Simulation summary

We ran DFT-r2SCAN on polar Pca2₁ Hf<sub>0.75</sub>Zr<sub>0.25</sub>O<sub>2</sub> containing La on 6.25% of cation sites together with compensating O-site vacancies on 1.56% of O sites (zero stress, one Hf<sub>23</sub>Zr<sub>7</sub>La<sub>2</sub>O<sub>63</sub> SQS supercell, coherent switching path through the t-phase) (remark: not checked against measurements; the tetragonal structure is distorted) and found that its ferroelectric switching barrier is 57.4 meV per formula unit, its energy offset of the reversed-polarization state from the starting state, without dopant migration is 44.5 meV per formula unit and its half the switched polarization along c is 45.9 μC/cm2.
We ran harmonic transition-state theory on rev-vdW-DF2 on Al(CH<sub>3</sub>)<sub>2</sub>Cl* dissociating to Al(CH<sub>3</sub>)<sub>2</sub>* + Cl* on Al/Ni-terminated NiAl(110) at 3.0 Me-amd/nm² (1.64 nm² cell, Me-amd: N,N'-dimethylacetamidinate) (remark: this method missed its lab check on clean surfaces' barriers; may be too fast, as any rise to the separated fragments isn't counted) and found that its 200 °C forward rate constant, log10(k/s⁻¹) is -0.5, its 300 °C forward rate constant, log10(k/s⁻¹) is 1.3, its 400 °C forward rate constant, log10(k/s⁻¹) is 2.6 and its log10(reaction probability per collision from the gas) at 300 °C, site blocking by the layer ignored is -11.9.
When a Hf adatom on bare TaC(100) is calculated with r2SCAN+rVV10 (remark: this method missed its lab check on metal adatoms), the E<sub>ads</sub> (vs. isolated atom, negative = bound) is -4.681 eV.
When the reaction O-In(acac)2* + H2O → O-In(OH)(acac)* + Hacac (co-reactant's ligand exchange; following O-H* + In(acac)3 → O-In(acac)2* + Hacac; the grafted In is bonded to one O and one OH of the surface) on hydroxylated rutile SnO2(110), with 4.7 terminal OH and 4.7 bridging OH per nm² (1.29 nm² cell) is calculated with r2SCAN+rVV10 (remark: sensitive to the slab's thickness), the ΔZPE‡ (transition state minus adsorbed state) is -0.03 eV, the zero-point vibrational contribution to the energy of the activated complex, relative to the separated reactants is 0.09 eV and the ZPE shift of the initial-state adsorption energy (before reaction) is 0.12 eV.
We ran DFT-r2SCAN on a substitutional hafnium impurity at the aluminum site next to a hydrogen interstitial defect (Hf<sub>Al</sub>–H<sub>i</sub>) in θ-Al<sub>2</sub>O<sub>3</sub> (C2/m) (charge -2, Cs symmetry, local vibrational mode: the 3rd highest of 3) and found that its fraction of the mode's kinetic energy localized on the defect's H atom is 0.97.
When an O atom (neighbours Ga at 1.89 Å (which has 4 O), Ga at 1.95 Å (5 O), Ga at 2.13 Å (5 O), In at 2.64 Å (6 O); 1.8 Å from the defect) at an O vacancy (charge +2; the missing O was bonded to 3 Ga; nearest metals Ga at 1.9 Å, Ga at 1.9 Å, Ga at 2.0 Å, Ga at 3.5 Å and Ga at 3.6 Å) in amorphous In-Ga-O with In:Ga = 1:5 is calculated with r2SCAN with half a core hole (remark: such values missed their lab check; a learned potential made the glass), the E<sub>onset</sub>(with defect) − E<sub>onset</sub>(without defect) for the same atom's O K-edge absorption is 0.00 eV and the O K-edge NEXAFS centroid shift referenced to the same atom without the defect is -0.58 eV.
We ran LAK on r2SCAN geometries on an In atom (bonded to 4 O; 2.69 Å from the defect) at interstitial H (charge -1; as a hydroxyl; nearest metals In at 2.7 Å, In at 2.8 Å, In at 2.9 Å, In at 3.2 Å and In at 3.7 Å) in amorphous In<sub>2</sub>O<sub>3</sub> (remark: such values missed their lab check, which had only other elements; a learned potential made the glass; metals trap two of the electrons, and in HSE06 such forms are almost never as stable as charge +1) and found that its ¹¹⁵In nuclear quadrupole coupling constant (C_Q) is 164 MHz.
When interstitial Ag in amorphous ZrSiO<sub>4</sub> (mean over the most stable site of each cell) is calculated with r2SCAN+rVV10 on r2SCAN geometries (remark: not checked against measurements; a learned potential made the glass; a charge between them is left out, as it didn't stay on the guest), the (+/-) level relative to the valence band maximum is 3.68 eV.
When an In atom (bonded to 5 O; to 6 O without the defect; 2.44 Å from the defect) at an O vacancy holding one H (charge -1; as H on metal; the missing O was bonded to 1 In, 1 Ga and 1 Zn; nearest metals Ga at 1.7 Å, Zn at 1.7 Å, In at 2.4 Å, Ga at 2.6 Å and In at 2.9 Å) in amorphous InGaZnO4 is calculated with DFT-r2SCAN (remark: not checked against measurements; a learned potential made the glass; it may ionize in a larger cell; metals trap two of the electrons, and in HSE06 such forms are almost never as stable as charge +1; without the cell's charged background, about 0.2 eV higher per unit of positive charge; with the core hole its sign may differ), the In 1s XPS binding energy shift (initial-state approximation) referenced to the mean of all In sites in the defect-free film is 0.35 eV and the defect-induced initial-state shift in the In 1s binding energy of the same atom is 0.31 eV.
We ran optB88-vdW//rev-vdW-DF2 on the dissociation SiH<sub>3</sub>CH<sub>3</sub>* → SiH<sub>2</sub>CH<sub>3</sub>* + H* on the mixed Ni/Si-terminated NiSi(111) surface precovered with 1.9 dmap per nm² (1.54 nm² cell, dmap: 1-dimethylamino-2-propoxide) (remark: the same calculation in rev-vdW-DF2 missed its lab check on clean surfaces' barriers; the layer has a lower arrangement that the search missed; the saddle has no imaginary mode on a rigid slab; the barrier may be too low, as DFT didn't follow the whole path; any barrier to entering the layer is left out) and found that its apparent activation barrier, referenced to the gas-phase reactant is -0.37 eV.
We ran DFT-r2SCAN on an O atom (bonded to 1 Ga and 2 Zn; 3.27 Å from the defect) at interstitial H (charge -1; as H on metal; nearest metals Ga at 1.5 Å, Ga at 3.3 Å, Zn at 3.3 Å, Ga at 3.3 Å and Ga at 3.4 Å) in amorphous Ga-Zn-O with Ga:Zn = 2:1 (remark: not checked against measurements; a learned potential made the glass; usually not the lowest form at this charge; includes a lasting rearrangement of the glass; without the cell's charged background, about 0.2 eV higher per unit of positive charge; with the core hole its sign may differ) and found that its O 1s XPS binding energy shift (initial-state approximation) referenced to the mean of all O sites in the defect-free film is -0.47 eV and its defect-induced initial-state shift in the O 1s binding energy of the same atom is -0.04 eV.
When CH<sub>3</sub>CH(a) → CH<sub>3</sub>C(a) + H(a) on the Ir(100) facet is calculated with optB88-vdW//rev-vdW-DF2 (remark: the same calculation in rev-vdW-DF2 missed its lab check), the transition-state energy relative to the adsorbed reactant is 0.27 eV.
We ran RPBE on In at the Rh/α-Al<sub>2</sub>O<sub>3</sub> coincidence phase boundary, (111) plane of Rh against the Al-terminated (0001) plane of α-Al<sub>2</sub>O<sub>3</sub> (one solute per 0.75 nm² of interface, lattice-matched at 3:1 surface cells with a 30° twist, mismatch strain of -2.2% and -2.2% taken up by Al<sub>2</sub>O<sub>3</sub>) (remark: not checked against measurements; an idealized interface, with no sites tried inside the Al2O3; the cell's two interfaces act on each other across the thin layer; a lower structure may exist; a lower, rearranged form isn't counted) and found that its E<sub>seg</sub>,min (from a bulk Rh substitutional site, negative if bound) is -0.21 eV.
When a Zr atom (bonded to 7 O at 2.21 to 2.67 Å and 1 Zr at 3.68 Å; 2.0 Å from the defect's centre; 2.4 Å into the amorphous ZrO2 from the interface) at an O vacancy (charge -2; 4.2 Å into the amorphous ZrO2 from the interface) in a stack of a-ZrO<sub>2</sub>/a-Al<sub>2</sub>O<sub>3</sub> stack is calculated with r2SCAN ΔSCF on HSE06 geometries (remark: atoms' shifts narrowly missed their lab check; one small model of the interface), the Zr 3d binding energy shift relative to the average inside the defect-free amorphous ZrO<sub>2</sub> is -2.06 eV.
When Ti solute substituting for Ag at the edge dislocation with Burgers vector 1/2⟨110⟩ in cubic Ag (Fm-3m) (b = 1/2⟨110⟩, line direction ⟨112⟩, slip plane (111), defect spacing of 9.9 Å along the line) is calculated with DFT-PBEsol, the shortest interatomic distance to Ti in the bulk crystal is 2.85 Å and the Lowdin charge of Ti, bulk is 0.12 e.
We ran r2SCAN molecular dynamics on one impact of a neutral 25 eV Br atom on rearranged a-Si<sub>3</sub>N<sub>4</sub> + F + NH system (normal incidence, aimed 0.1 Å from the highest Si atom, on a line passing 0.69 Å from an F 0.6 Å above the top and 0.10 Å from an Si 0.8 Å below the top, slab at 0 K, depths below the host's highest atom, negative above it) (remark: one trajectory, not a mean; a learned potential made the glass) and found that its distance of the incident particle from the nearest target atom 46.8 fs into the simulation is 2.07 Å, its distance of the incident particle from the nearest target atom 62.8 fs into the simulation is 1.95 Å, its distance of the incident particle from the nearest target atom 103.3 fs into the simulation is 1.73 Å, its distance of the incident particle from the nearest target atom 144.4 fs into the simulation is 1.84 Å, its distance of the incident particle from the nearest target atom 185.3 fs into the simulation is 1.89 Å and its distance of the incident particle from the nearest target atom 225.3 fs into the simulation is 1.89 Å.
When substitutional iron (Fe<sub>C</sub>) in cubic diamond (C) (minimum-energy configuration at every charge state) is calculated with DFT-r2SCAN, the algebraically smallest eigenvalue of P<sub>ij</sub>, the elastic dipole tensor, in the -1 charge state with E<sub>F</sub> at the valence-band edge (positive if the crystal expands) is 21.0 eV, the intermediate principal value of the elastic dipole tensor (positive = expansive) for charge state -1, Fermi level at the VBM is 21.0 eV and the maximum eigenvalue of the elastic dipole tensor P<sub>ij</sub> for q = -1 and E<sub>F</sub> = E<sub>VBM</sub> (positive = expansive) is 31.5 eV.
We ran optB88-vdW//rev-vdW-DF2 on the surface reaction SiHN(CH<sub>3</sub>)<sub>2</sub>(ads) → SiN(CH<sub>3</sub>)<sub>2</sub>(ads) + H(ads) on ScSi(010) with mixed Sc/Si termination (c < a < b) (remark: the same calculation in rev-vdW-DF2 missed its lab check) and found that its transition-state energy relative to the adsorbed reactant is 0.41 eV.
When interstitial Bi in amorphous Ta<sub>75</sub>Si<sub>25</sub> (inserted into the largest voids, then relaxed, average over sites) is calculated with DFT-r2SCAN (remark: not checked against measurements; a learned potential made the glass), the solution energy with respect to elemental bulk Bi is 2.91 eV.
We ran harmonic transition-state theory on RPBE//rev-vdW-DF2 on the reaction Rh(acac)(cod)* → Rh(CH3C(O)CHC(CH2)O)(cod)* + H* on Rh(111) precovered with 4.5 C2H5 per nm² (1.57 nm² cell, acac: acetylacetonate, cod: 1,5-cyclooctadiene) (remark: may be too fast, as any rise to the separated fragments isn't counted; the reactant is unbound in this method, so this means little) and found that its 200 °C forward rate constant, log10(k/s⁻¹) is -5.2, its 300 °C forward rate constant, log10(k/s⁻¹) is -2.1 and its 400 °C forward rate constant, log10(k/s⁻¹) is 0.1.
When H_i defect in amorphous In-Ga-Sn oxide, cation ratio In:Ga:Sn = 4:1:1 is calculated with DFT-r2SCAN (remark: a learned potential made the glass; not checked against measurements; the RPA puts such levels lower in energy; some of its traps are shallow in r2SCAN, and may ionise in a larger cell), the SD of the (+1/-1) CTL over sites is 0.31 eV and the spread (1σ) of the +1/-1 defect transition level over sites, once any downhill hop has occurred in each charge state is 0.29 eV.
When near-interfacial Cu_i defect in an a-Al<sub>2</sub>O<sub>3</sub>/a-InGaZnO<sub>4</sub> stack (depth of 1.2 Å in amorphous InGaZnO<sub>4</sub> from interface 1, 4 O neighbor(s) in charge state +3, 3 O neighbor(s) in charge state +1) is calculated with DFT-HSE06 (remark: one site in one model; one charge is only metastable; the glass itself may hold the carrier; not converged with the cell's size), the +3/+2 trap level above the valence band edge of amorphous InGaZnO<sub>4</sub> is -0.07 eV, the conduction band minimum of amorphous InGaZnO<sub>4</sub> minus the (+3/+2) charge transition level is 2.69 eV, the +3/+2 trap level above the valence band edge of amorphous Al<sub>2</sub>O<sub>3</sub> is -0.47 eV and the conduction band minimum of amorphous Al<sub>2</sub>O<sub>3</sub> minus the (+3/+2) charge transition level is 5.90 eV.
We ran r2SCAN+rVV10 on a gain peak (mostly the bend of CH bonded to two C and Hf) in the infrared difference spectrum (after less before, reacting groups only, field normal to the surface, 20 cm-1 line width) of the step HfCp(NMe2)3 → Hf(C5H5)(NMe2)2* + NMe2* on clean Si(100)-p(2×2) with buckled dimers (cell covering 1.2 square nanometres) (remark: not checked against measurements; the product may have lower forms) and found that its gain in integrated IR intensity per cell, taken as that of one line of matching height is 5.7 km/mol.
When the reaction S-S + NH3 → S-NH2 + H-S of one molecule with one S-S bond in amorphous GeS2 (at one 2.06 Å bond picked as typical, with the attacked S bonded to 1 S and 1 Ge, and the leaving S to 1 S and 1 Ge at an angle of 94° to the bond) is calculated with rev-vdW-DF2 on r2SCAN+rVV10 geometries (remark: the same calculation in r2SCAN+rVV10 missed its lab check on reaction energies; a learned potential made the glass; includes a lasting rearrangement of the glass), the ΔE<sub>rxn</sub> (vs. free molecule + empty glass, negative = favourable) is 0.58 eV.